Simulation summary

ZnO(0001) (wurtzite, hydroxylated, 5.6 bridging OH/nm²), surface Zn atom (bonded to 3 O, and to O of the adsorbate; 1.2 Å below the adsorbate-free surface's top heavy atom; one of 2 alike) beside intact adsorbed HCOOH, at a coverage of 0.92/nm² | HSE06 ΔSCF on r2SCAN+rVV10 geometries (remark: the slab has an unscreened polarization field; the slab's own field lowers the top's lines by roughly 0.2 eV against the substrate's; its calibration, in a metal, may not carry over; at best metastable, as a reacted form is lower; a bond of the surface opens) | Zn 2p3/2 binding energy (referenced to the vacuum level of the adsorbate-free surface, calibrated to one measured line): 1024.33 eV
zinc-blende ZnS(110) with a monolayer of H2S (one per top-layer Zn) that is one-third dissociated to SH and H, surface Zn atom (bonded to 3 S, and to N of the adsorbate; 2.0 Å below the adsorbate-free surface's top heavy atom) beside reacted aniline (bonded to the surface, from which H2S came loose), at a coverage of 0.82/nm² | HSE06 ΔSCF on r2SCAN+rVV10 geometries (remark: its lab check passed, but had no case like this; the surface is metastable, as it has a lower form; its calibration, in a metal, may not carry over; other products may be lower) | Zn 2p3/2 binding energy (referenced to the vacuum level of the adsorbate-free surface, calibrated to one measured line): 1026.83 eV